First-principles data

| crystal | space group | system | method | remark | result |
|---|---|---|---|---|---|
| Sc2ZrPd | P4/mmm | -0.5% biaxial strain in the (001) plane | optB86b-vdW | doubtful: the average over energy may be far from the value at the Fermi level itself, and can even change the other way | density of states within about 0.2 eV of the Fermi level 1.163 states/eV per atom |
| Ti5In2 | C2/m | uniaxial [001] strain of -2% | GGA-PBEsol | - | density of states within about 0.2 eV of the Fermi level 1.055 states/eV per atom; energy relative to the unstrained cell 2.642 meV/atom; uniaxial stress, positive in tension -2.040 GPa |
| lanthanum dicarbide | Fm-3m | in the unit cell of LaN2 | LDA (VWN) | - | density of states within about 0.2 eV of the Fermi level 0.890 states/eV per atom; mean Fermi velocity 5.064 10⁵ m/s |
| SrRu2Ge2 | I4/mmm | - | WC | - | density of states within about 0.2 eV of the Fermi level 0.430 states/eV per atom |
| Rb3ReH6 | Fm-3m | in the unit cell of Cs3ReH6 | r²SCAN | - | density of states within about 0.2 eV of the Fermi level 0.638 states/eV per atom; spin polarisation near the Fermi level -100 %; largest spin moment on one atom 1.941 μB |
| FeCo2Ga | P4/mmm | - | PBEsol+SOC | - | density of states within about 0.2 eV of the Fermi level 0.473 states/eV per atom; largest spin moment on one atom 2.712 μB; largest orbital moment on one atom, in size 0.057 μB |
| Nb2TaMo | Fm-3m | in the unit cell of Nb2WMo | LDA+SOC | - | density of states within about 0.2 eV of the Fermi level 1.011 states/eV per atom; mean Fermi velocity 6.107 10⁵ m/s |
| SrMnP2 | I4/mmm | at 1.5 GPa | r²SCAN | - | density of states within about 0.2 eV of the Fermi level 0.277 states/eV per atom; largest spin moment on one atom 2.948 μB |
| MnMo7 | P4/mmm | ε_biax = +1.6% in the (100) plane, all other strains zero | DFT-LDA | - | density of states within about 0.2 eV of the Fermi level 0.927 states/eV per atom; spin polarisation near the Fermi level 22.95 %; largest spin moment on one atom 0.976 μB |
| Sc5PSe4 | I4/m | uniaxial [100] strain of -1.6% | vdW-DF-cx | - | density of states within about 0.2 eV of the Fermi level 0.500 states/eV per atom |
| Fe2Pt2Ni3 | Cmmm | uniaxial [100] strain of -0.5% | r²SCAN | - | density of states within about 0.2 eV of the Fermi level 0.730 states/eV per atom; spin polarisation near the Fermi level -61.86 %; largest spin moment on one atom 2.914 μB |
| TiMo2S6 | P-31m | in the unit cell of TiSn2S6 | r²SCAN+rVV10 | - | density of states within about 0.2 eV of the Fermi level 0.482 states/eV per atom; spin polarisation near the Fermi level 99.92 %; largest spin moment on one atom 1.719 μB |